Calculated properties

Within MS-PBEl, the (11-20) facet of rhombohedral Ba3As (R-3m) (9.2 Å thick film) is found to have a D(E) averaged from about 0.2 eV below to about 0.2 eV above EF of 1.106 states/eV per atom.

Within r²SCAN, Au at the Zn position in hexagonal CaZn2Ga3 (P6/mmm) (1-in-12 replacement) is found to have a cell length a of 5.574 angstrom, a lattice parameter c of 4.162 angstrom, a mean distance between the dopant and its 6 nearest neighbours of 2.671 angstrom and a ΔV/V (per-atom volumes) of 0.297 %.

Within GGA-PBEsol, tetragonal Ta4Cr3WN4 (I4mm) is found to have a longitudinal wave speed cL in a polycrystal of 6.482 km s⁻¹, a shear sound speed (polycrystalline) of 3.695 km s⁻¹ and a ΘD (elastic) of 546.2 K.

Within r²SCAN, Ga at the Zn position in tetragonal Pd9CuZn2 (P4/mmm) (1-in-8 replacement) is found to have a D(E) averaged from about 0.4 eV below to about 0.4 eV above EF of 0.801 states/eV per atom.

orthorhombic AgHS (Aem2) was studied in r2SCAN+D3(BJ), where its electron band mass equals 0.56 mₑ.

Within r2SCAN+SOC, tetragonal La2Ir4GeAs3 (P-4m2) is found to have a D(E) averaged from about 0.4 eV below to about 0.4 eV above EF of 0.502 states/eV per atom.

A (001)-oriented film of Sc2NiAl4Si2 (thickness t ≈ 9 Å (ordered-cell indices), Lu substitution at the outermost Sc sites) was studied in optB88-vdW, where its calculated band gap equals 0.00 eV.

Within GGA-PBEsol, a neutral Ba vacancy in BaCaGa2Si2 (P63/mmc) (36-atom cell) is found to have a D(E) averaged from about 0.4 eV below to about 0.4 eV above EF of 0.324 states/eV per atom.

A 2D sheet of monoclinic ordered MoS1.25Se0.5Te0.25 (Pm) (thickness of 3 layers) was studied in DFT-LDA, where its electron band mass equals 0.84 mₑ.

Within r²SCAN, the (001) facet of tetragonal CeSF (P4/nmm) (13.8 Å thick film) is found to have a workfunction of 4.95 eV.

Within HSE, Mo at the Ti position in rhombohedral TiCu2Al4 (R3m) (1-in-4 replacement) is found to have a substitution energy E_sub of -0.03 eV.

Within MS1, the (001) facet of monoclinic Au4Ag3Sn2 (C2/m) (17.1 Å thick film) (remark: doubtful: it includes the strain energy of another functional's geometry) is found to have a specific surface energy of 0.79 J m-2.